Computed values

| Crystal | Case | Theory | d(Al–I) for the bond formed by the reaction [Å] | Mayer bond order (MBO) of the Al–I bond created during the reaction |
|---|---|---|---|---|
| pre-reaction complex of the gas-phase ligand exchange Ti(CH3)2I2 + Al(CH3)3 → Ti(CH3)3I + Al(CH3)2I | 2S+1 = 1 | ωB97X-D3(BJ) | 2.91 | 0.27 |